{"compound": "CaRu₂As₂", "space_group": "I4/mmm", "method": "r²SCAN+rVV10", "enthalpy of formation [eV/atom]": -0.73}
{"compound": "BaPd₅Si₂", "space_group": "Immm", "method": "r2SCAN", "volume per atom [Å³/atom]": 18.1}
{"compound": "NaNbO₂", "space_group": "P6₃/mmc", "method": "HSE06", "computed E_g [eV]": 2.27}
{"compound": "MgHgF₄", "space_group": "P2₁/c", "method": "r²SCAN+rVV10", "enthalpy of formation [eV/atom]": -2.73}
{"compound": "LaMg₂Ni", "space_group": "Cmcm", "method": "r²SCAN+rVV10", "density [g/cm³]": 4.63, "decomposition energy ΔE_d (compound minus competing phases) [meV/atom]": -1, "cohesive energy [eV/atom]": 3.38, "density of states at the Fermi level [per eV per atom]": 0.61}
{"compound": "Mn4Co8GaSi3", "space_group": "R-3m", "method": "r2SCAN", "enthalpy of formation [eV/atom]": -0.43}
{"compound": "LiTcO₄·3H₂O", "space_group": "P6₃mc", "method": "r²SCAN+rVV10", "total magnetic moment per atom [μ_B/atom]": 0.00}
{"compound": "FeCo2B", "space_group": "Pnma", "system": "(021) surface", "method": "r2SCAN", "surface energy γ [J/m2]": 2.74}